Computed values

monoclinic zirconia (P2₁/c), copper at the zirconium position (Cu_Zr), charge 0, spin 1/2, about C1 symmetry, nucleus: Zr with 7 O at 2.05 to 2.28 Å, 2.11 Å from the atom with the most spin; DD-PBE0 on HSE06 geometries (remark: not checked against measurements); e²qQ/h (⁹¹Zr): -20.3 MHz
amorphous In-Ga-Zn oxide (In:Ga:Zn = 2:1:1), O atom (neighbours Ga at 1.82 Å (which has 4 O), In at 2.08 Å (5 O), In at 2.23 Å (6 O); 3.39 Å from the defect) at an O vacancy (charge 0; the missing O was bonded to 3 In and 1 Zn; nearest metals Zn at 1.7 Å, In at 1.8 Å, In at 2.2 Å, In at 2.6 Å and Zn at 3.5 Å), 1 eV broadening, energy scale calibrated to ZnO's measured peak; LAK with a full core hole on r2SCAN geometries (remark: not checked against measurements; a learned potential made the glass); cross section at the 1st of 2 maxima in the O K-edge NEXAFS spectrum: 0.96 Mb; O K-edge XAS intensity at the top of peak 2 of 2 (as a cross section): 0.86 Mb
amorphous In-Ga-Zn oxide (In:Ga:Zn = 3:1:2), O atom (bonded to 1 In, 2 Ga and 1 Zn at 1.86 to 2.19 Å), defect-free, quenched sample 1; HSE06 on r2SCAN geometries (remark: such values missed their lab check; a learned potential made the glass; the sign means little, as η is near 1); C_Q(¹⁷O): -3.34 MHz
silicon, interstitial hydrogen next to a lattice vacancy (Hᵢ–V_Si), +1 charge state, C_3v configuration; HSE06 at r2SCAN's lattice; H–Si bond length at the defect (64-site supercell, single k-point): 1.489 Å